Computed values

amorphous SiO2 surface bearing 4.1 OH groups per nm², reaction O-H* + Cu(hfac)2 → O-Cu(hfac)* + Hhfac (Cu(hfac)2 = bis(hexafluoroacetylacetonato)copper) at a full inhibitor layer of (dimethylamino)trimethylsilane (bound by SiMe3(NMe2) + H* → SiC3H9* + C2H7N; 2.8 per nm²), 1.45 nm² cell
functional: r2SCAN+rVV10
remark: not checked against measurements; one patch of a glass that a learned potential made; the slab has a lower form
transition-state energy referenced to the reactants at infinite separation: 1.30 eV
ΔE‡ shift of the TS level by the inhibitor (inhibited − uninhibited, best site on each): 1.74 eV
reaction energy from the separated reactants to the adsorbed products: 1.14 eV
reaction energy from the separated reactants to the separated products: 0.64 eV

aminated monoclinic HfO2(001), with 3.8 bridging NH2 and 3.8 bridging OH per nm², reaction MoO2Cl2 → MoO2Cl* + Cl*, 1.06 nm² cell, gas at 10 Pa
functional: transition-state theory on r2SCAN+rVV10
remark: this method missed its lab check on sticking probabilities; a lower path may exist; the slab has a lower form
log10 of the attempt frequency for reaction from the adsorbed state in s⁻¹ at 250 °C: 13.1
common logarithm of the forward reaction rate coefficient (per second, from the adsorbed state) at 250 °C: 5.7

clean Ru(0001), reaction Ru(tmm)(CO)3 → Ru(tmm)(CO)3* (between the inhibitors; Ru(tmm)(CO)3 = tricarbonyl(trimethylenemethane)ruthenium) at a full inhibitor layer of (dimethylamino)dimethyl(octyl)silane (bound by SiMe2(nOct)(NMe2) → SiC12H28N* + ½ H2; 1.9 per nm²), 1.57 nm² cell, gas at 10 Pa
functional: transition-state theory on rev-vdW-DF2//r2SCAN+rVV10
remark: not checked against measurements; from a constrained structure, not a true saddle; the top may be a constrained point on the way into the layer; with estimated vibrations
log10 of the site-normalised net rate (s⁻¹) at 150 °C, parallel reactions not considered: 0.0
log10 of the site-normalised net rate (s⁻¹) at 250 °C, parallel reactions not considered: -0.3
log10 of the site-normalised net rate (s⁻¹) at 350 °C, parallel reactions not considered: -0.5

a-WO3 surface (4.1 OH nm⁻²) representing the native oxide of tungsten, reaction C6H11O* + H2O → C6H12O + OH* at a full inhibitor layer of 3-hexyne (bound by hexyne + H* → C6H11*; 2.7 per nm²), 1.46 nm² cell
functional: r2SCAN+rVV10
remark: one patch of a glass that a learned potential made
QTAIM charge of the reacting W atom at the transition state: 3.14 e
QTAIM charge of the reacting H atom at the transition state: 0.65 e